Computed values

HSE06 ΔSCF on r2SCAN+rVV10 geometries predicts that a C atom (bonded to H, 2 C and Hf; one of 8 alike) of intact adsorbed Hf(MeCp)2Me(OMe) on amorphous SiO2 after drying, with 1.4 free OH/nm² and exposed, strained Si centers (coverage = 0.69/nm2) (remark: its lab check passed, but had no case like this; one small patch, and a learned potential made the glass; the surface is metastable, as it has a lower form) has a C 1s core-electron binding energy (CEBE) from the adsorbate-free substrate's vacuum level on a scale anchored to one measured line of 289.80 eV.